Calculated properties

## P3̄m1 magnesium iodide (011̄1) grown on Pnnm osmium diantimonide (010)
r2SCAN+rVV10 with HSE06 band edges results
VBO (film − the substrate): -1.21 eV
CBO (film − the substrate): 2.04 eV

## P3̄m1 BaMg₂Sb₂ (101̄1) grown on Imm2 SrSi₆N₈ (100)
r2SCAN+rVV10 with HSE06 band edges results
VBO (film − the substrate): 1.88 eV
CBO (film − the substrate): -1.40 eV

## Pnnm platinum dioxide (110) grown on P2₁/m Zn₃Mo₂O₉ (102̄)
r2SCAN+rVV10 with HSE06 band edges results
VBO (film − the substrate): 0.382 eV
CBO (film − the substrate): -1.91 eV

## P-3m1 MgI2(01-11) on P-4m2 AlInP2(100) [zincblende (110)]
r2SCAN+rVV10 with HSE06 band edges results
VBO (film − the substrate): -0.981 eV
CBO (film − the substrate): 0.970 eV